Within r2SCAN+rVV10, the reaction Ge-Se + H2O → Ge-OH + H-Se of one molecule with one Ge-Se bond in amorphous GeSe2 network (in the transition-state structure for one 2.34 Å bond of the attacked GeSe4 unit, selected for a low-energy TS, the leaving Se bridging 2 Ge at an angle of 103°) (remark: a learned potential made the glass; the highest of 2 saddles) is found to have a distance from the attacked Ge to the leaving Se of 3.03 Å, a distance from the attacked Ge to the molecule's O of 1.92 Å, a distance from the molecule's O to the transferred H of 1.02 Å and a distance from the leaving Se to the transferred H of 2.15 Å.